Simulation summary

formula & symmetry & system & method & remark & result \\
\hline
tetragonal Bi2TiAlO6 & I4/m & at 12 GPa & DFT (PBE) & - & electronic density of states near the Fermi level (within about 0.2 eV) 0.317 states/eV per atom \\
CsCl-type GdRh & - & pressure: 4 GPa & DFT-LDA & doubtful & electronic density of states near the Fermi level (within about 0.2 eV) 0.641 states/eV per atom; mean carrier speed at the Fermi energy 4.236 10⁵ m/s \\